InGa in C2/m | r²SCAN | real dielectric function ε$_1$(633 nm): -33 | imaginary permittivity ε″ at 633 nm: 33
PtGaAl$_4$ in I4$_1$/amd, tetragonal | r²SCAN | real dielectric function ε$_1$(633 nm): 13 | imaginary permittivity ε″ at 633 nm: 14
Zr$_3$TiC$_2$Sb$_2$ in P3m1, trigonal | r²SCAN | real dielectric function ε$_1$(633 nm): -2.5 | imaginary permittivity ε″ at 633 nm: 17
WRu$_3$ in Pm-3m, cubic | r²SCAN | real dielectric function ε$_1$(633 nm): -7.1 | imaginary permittivity ε″ at 633 nm: 38
ScMg5In2 in Amm2 | r²SCAN | real dielectric function ε$_1$(633 nm): -14 | imaginary permittivity ε″ at 633 nm: 23
BaMgAu2In in I-4m2 | r²SCAN | real dielectric function ε$_1$(633 nm): -12 | imaginary permittivity ε″ at 633 nm: 10
Ti$_4$CuAlC$_2$ in P-6m2, hexagonal | r²SCAN | real dielectric function ε$_1$(633 nm): 4.3 | imaginary permittivity ε″ at 633 nm: 13
NiGaTe in R-3m | r2SCAN+rVV10 | real dielectric function ε$_1$(633 nm): 1.9 | imaginary permittivity ε″ at 633 nm: 14
Zr4CoAg in P4/mcc | r²SCAN | real dielectric function ε$_1$(633 nm): -6.3 | imaginary permittivity ε″ at 633 nm: 18
In$_4$Sb$_3$Se in I-42m, tetragonal | r2SCAN+rVV10 | real dielectric function ε$_1$(633 nm): 13 | imaginary permittivity ε″ at 633 nm: 3.3
TiNb$_2$Ge$_6$ in C222, orthorhombic | r²SCAN | real dielectric function ε$_1$(633 nm): 15 | imaginary permittivity ε″ at 633 nm: 34
HfPdGe in P-62m, hexagonal | r²SCAN | real dielectric function ε$_1$(633 nm): 8.8 | imaginary permittivity ε″ at 633 nm: 16
Ta6MnIn in Pm-3 | r²SCAN | real dielectric function ε$_1$(633 nm): -8.1 | imaginary permittivity ε″ at 633 nm: 32
Ag$_3$In$_2$SbSe$_6$ in P-3m1, trigonal | r²SCAN | real dielectric function ε$_1$(633 nm): 12 | imaginary permittivity ε″ at 633 nm: 12
Nb2WSi6 in C222 | r²SCAN | real dielectric function ε$_1$(633 nm): 25 | imaginary permittivity ε″ at 633 nm: 21
LaAlGe$_2$ in Cmcm, orthorhombic | r²SCAN | real dielectric function ε$_1$(633 nm): -0.03 | imaginary permittivity ε″ at 633 nm: 23
La$_3$Ni$_2$P$_2$N$_3$ in I4/mmm, tetragonal | r²SCAN | real dielectric function ε$_1$(633 nm): 9.6 | imaginary permittivity ε″ at 633 nm: 9.9
V$_5$Mo$_4$Pd in P4/mmm, tetragonal | r²SCAN | real dielectric function ε$_1$(633 nm): -6.3 | imaginary permittivity ε″ at 633 nm: 27
MoGa$_5$ in R-3c, rhombohedral | r²SCAN | real dielectric function ε$_1$(633 nm): 13 | imaginary permittivity ε″ at 633 nm: 26
SrPdCuGa in R3m, rhombohedral | r²SCAN | real dielectric function ε$_1$(633 nm): -7.1 | imaginary permittivity ε″ at 633 nm: 4.4
B2 YIr in Pm-3m, cubic | r²SCAN | real dielectric function ε$_1$(633 nm): -10 | imaginary permittivity ε″ at 633 nm: 10
BaRhP in Cmce, orthorhombic | r²SCAN | real dielectric function ε$_1$(633 nm): -0.99 | imaginary permittivity ε″ at 633 nm: 8.1
NaCl-type thulium arsenide | r²SCAN | real dielectric function ε$_1$(633 nm): 8.5 | imaginary permittivity ε″ at 633 nm: 11
BaMgInSn$_2$ in I-4m2, tetragonal | r²SCAN | real dielectric function ε$_1$(633 nm): 6.3 | imaginary permittivity ε″ at 633 nm: 25